Ir(111), with a quarter layer of O in fcc hollows (2×2), after adsorbing 11.8 Cl per nm², 1.02 nm² cell by r2SCAN+rVV10 (remark: a rebuilt layer, which a real surface needn't reach; from a provisional projection; r2SCAN+rVV10's magnetism here may be an artefact) → mean Cl-Ir ICOHP for added Cl bonded to 1 Ir -3.65 eV, mean chlorine–iridium bond order (ICOBI) for added chlorine bound to 1 Ir 0.56